* Ba8Mn8O23 (Cm): r²SCAN+U (remark: with a gain too small to trust) spin-spiral rotation angle per unit length 109 ° per nm, real-space periodicity of the spiral magnetic order 33 Å